DFT results

crystal; symmetry; theory; result
SrZrP2; R3m; r2SCAN meta-GGA; "average Bader charge of Sr 1.39 e; average Bader charge of Zr 1.92 e; average Bader charge of P -1.66 e"
HgCdOSe; Pca21; r2SCAN meta-GGA; "average Bader charge of Hg 0.56 e; average Bader charge of Cd 1.14 e; average Bader charge of O -1.14 e; average Bader charge of Se -0.56 e"
La12Ru2Pt5; C2/m; r2SCAN meta-GGA; "average Bader charge of La 1.18 e; average Bader charge of Ru -1.71 e; average Bader charge of Pt -2.14 e"
Y2CuGa; P21/m; r2SCAN meta-GGA; "average Bader charge of Y 1.56 e; average Bader charge of Cu -1.44 e; average Bader charge of Ga -1.69 e"
Ba2Mg3GaGe4; P-4m2; r2SCAN meta-GGA; "average Bader charge of Ba 1.22 e; average Bader charge of Mg 1.50 e; average Bader charge of Ga 0.00 e; average Bader charge of Ge -1.74 e"
Mg4PdAu5; P4/mmm; r2SCAN meta-GGA; "average Bader charge of Mg 1.62 e; average Bader charge of Pd -0.12 e; average Bader charge of Au -1.28 e"
Ag2AlCl6; C2/c; r²SCAN+rVV10; "average Bader charge of Ag 0.76 e; average Bader charge of Al 2.46 e; average Bader charge of Cl -0.66 e"
Ti5Si2Te2; Cmce; r2SCAN meta-GGA; "average Bader charge of Ti 1.19 e; average Bader charge of Si -1.70 e; average Bader charge of Te -1.28 e"
SrNi2O4; P21/m; r²SCAN+U; "average Bader charge of Sr 1.62 e; average Bader charge of Ni 1.43 e; average Bader charge of O -1.12 e"
Fr2KYBr6; Fm-3m; r²SCAN+rVV10; "average Bader charge of Fr 0.89 e; average Bader charge of K 0.82 e; average Bader charge of Y 2.09 e; average Bader charge of Br -0.78 e"
BaYCuCoO5; P4/nmm; r²SCAN+U; "average Bader charge of Ba 1.58 e; average Bader charge of Y 2.25 e; average Bader charge of Cu 1.11 e; average Bader charge of Co 1.58 e; average Bader charge of O -1.30 e"
Tl3Pb2NpTe6; C2/m; r²SCAN+rVV10; "average Bader charge of Tl 0.47 e; average Bader charge of Pb 0.75 e; average Bader charge of Np 1.65 e; average Bader charge of Te -0.76 e"
KTlFe2I8; C2/m; r²SCAN+U+rVV10; "average Bader charge of K 0.84 e; average Bader charge of Tl 0.65 e; average Bader charge of Fe 1.15 e; average Bader charge of I -0.47 e"
MgHf4InN2; P-6m2; r2SCAN meta-GGA; "average Bader charge of Mg 1.34 e; average Bader charge of Hf 0.91 e; average Bader charge of In -0.91 e; average Bader charge of N -2.03 e"
CaCu2SiS4; I-42m; r2SCAN meta-GGA; "average Bader charge of Ca 1.55 e; average Bader charge of Cu 0.51 e; average Bader charge of Si 2.69 e; average Bader charge of S -1.31 e"
RbRaVS4; P21/m; r²SCAN+rVV10; "average Bader charge of Rb 0.84 e; average Bader charge of Ra 1.53 e; average Bader charge of V 1.60 e; average Bader charge of S -0.99 e"
LiN3O4·2H2O; C2/c; r²SCAN+rVV10; "average Bader charge of Li 0.92 e; average Bader charge of N 0.40 e; average Bader charge of H 0.62 e; average Bader charge of O -0.77 e"
FrLiSO4; Pnma; r2SCAN meta-GGA; "average Bader charge of Fr 0.92 e; average Bader charge of Li 0.91 e; average Bader charge of S 4.10 e; average Bader charge of O -1.48 e"
Ba3Ga10GeO20; C2/m; r2SCAN meta-GGA; "average Bader charge of Ba 1.65 e; average Bader charge of Ga 1.95 e; average Bader charge of Ge 2.53 e; average Bader charge of O -1.35 e"
Sc2AuZn3; Fmmm; r2SCAN meta-GGA; "average Bader charge of Sc 1.58 e; average Bader charge of Au -1.60 e; average Bader charge of Zn -0.52 e"
HoCu4Al8; I4/mmm; r2SCAN meta-GGA; "average Bader charge of Ho 1.37 e; average Bader charge of Cu -1.51 e; average Bader charge of Al 0.58 e"
Zr2Ir3Ga; P63/mmc; r2SCAN meta-GGA; "average Bader charge of Zr 1.68 e; average Bader charge of Ir -1.27 e; average Bader charge of Ga 0.44 e"
CsRb2MoF6; P21/c; r²SCAN+U; "average Bader charge of Cs 0.92 e; average Bader charge of Rb 0.91 e; average Bader charge of Mo 2.15 e; average Bader charge of F -0.82 e"
PdP2O6; C2/c; r2SCAN meta-GGA; "average Bader charge of Pd 1.09 e; average Bader charge of P 3.88 e; average Bader charge of O -1.47 e"
fcc Pa; -; r2SCAN meta-GGA; average Bader charge of Pa 0.00 e
Ba2CaMgAl2F14; C2/c; r2SCAN meta-GGA; "average Bader charge of Ba 1.77 e; average Bader charge of Ca 1.70 e; average Bader charge of Mg 1.80 e; average Bader charge of Al 2.63 e; average Bader charge of F -0.88 e"
Au8Zn2Al; C2/m; r2SCAN meta-GGA; "average Bader charge of Au -0.42 e; average Bader charge of Zn 0.68 e; average Bader charge of Al 2.01 e"
VS2; P63mc; r²SCAN+rVV10; "average Bader charge of V 1.51 e; average Bader charge of S -0.76 e"
Sr2NiAuN; P4/mmm; r2SCAN meta-GGA; "average Bader charge of Sr 1.37 e; average Bader charge of Ni 0.01 e; average Bader charge of Au -1.26 e; average Bader charge of N -1.49 e"
NbW2Mo3; Cmmm; r2SCAN meta-GGA; "average Bader charge of Nb 0.74 e; average Bader charge of W -0.30 e; average Bader charge of Mo -0.04 e"
NaLiCe2S4; Imma; r2SCAN meta-GGA; "average Bader charge of Na 0.87 e; average Bader charge of Li 0.92 e; average Bader charge of Ce 1.87 e; average Bader charge of S -1.38 e"
Ti2Rh9Zn; P4/mmm; r2SCAN meta-GGA; "average Bader charge of Ti 1.57 e; average Bader charge of Rh -0.40 e; average Bader charge of Zn 0.51 e"